Computed values

Q: What does DD-r²SCANH with spin-orbit coupling give for BaSrNH (R3m)?
A: The DD-r2SCANH minimum direct gap minus fundamental gap is 0.07 eV.

Task: estimate the DD-r²SCANH with spin-orbit coupling result for RbBr2 (C2/m).
Answer: DD-r2SCANH minimum direct gap minus fundamental gap 0.05 eV

Task: estimate the DD-r²SCANH with spin-orbit coupling result for LuSbO4 (P2/c).
Answer: DD-r2SCANH minimum direct gap minus fundamental gap 0.06 eV

Task: estimate the DD-r²SCANH result for scandium aluminate (ScAlO3) (R3m).
Answer: DD-r2SCANH minimum direct gap minus fundamental gap 0.43 eV

Q: What does DD-r²SCANH with spin-orbit coupling give for KI2O5F (P21)?
A: The DD-r2SCANH minimum direct gap minus fundamental gap is 0.15 eV.

Task: estimate the DD-r²SCANH with spin-orbit coupling result for KTl2BiCl6 (R-3).
Answer: DD-r2SCANH minimum direct gap minus fundamental gap 0.17 eV

Task: estimate the DD-r²SCANH with spin-orbit coupling result for ordered Sr1.5Ca0.5SiS4 (P1).
Answer: DD-r2SCANH minimum direct gap minus fundamental gap 0.18 eV

Q: What does DD-r²SCANH with spin-orbit coupling give for LiYS2 (R-3m)?
A: The DD-r2SCANH minimum direct gap minus fundamental gap is 1.11 eV.

Task: estimate the DD-r²SCANH with spin-orbit coupling result for strontium peroxide (SrO2) (I4/mmm).
Answer: DD-r2SCANH minimum direct gap minus fundamental gap 0.00 eV

Task: estimate the DD-r²SCANH with spin-orbit coupling result for SrP2 (P21/c).
Answer: DD-r2SCANH minimum direct gap minus fundamental gap 0.26 eV

Task: estimate the DD-r²SCANH with spin-orbit coupling result for La2HgS2Br4 (C2/m).
Answer: DD-r2SCANH minimum direct gap minus fundamental gap 0.00 eV

Q: What does DD-r²SCANH with spin-orbit coupling give for KYCdTe3 (Cmcm)?
A: The DD-r2SCANH minimum direct gap minus fundamental gap is 0.08 eV.